compound  system  method  effective coordination number of Sn  mean bond length of Sn [Å]  effective coordination number of Hf  mean bond length of Hf [Å]  effective coordination number of O  mean bond length of O [Å]
Sn-doped antipolar orthorhombic Pbca HfO2 with 6.25% of the cation sites occupied by Sn  clamped to the polar phase's (001) plane at +2% biaxial strain, in its own lowest orientation, one quasi-random Hf30Sn2O64 cell  r²SCAN+rVV10  6.8  2.145  6.8  2.148  3.4  2.146